DFT results

* NaCl-type silver(I) chloride, +1.5% [001]/[110] shear strain: GW (G₀W₀@PBE) computed bandgap 2.12 eV; vs experiment: unstrained AgCl (Fm-3m): band gap 3.25 eV (0 K, indirect)
* Al3Ag (Pm-3m): MACE-MPA-0 (machine-learned potential) (remark: without LO-TO splitting) highest-frequency Γ mode without LO–TO splitting 265 cm-1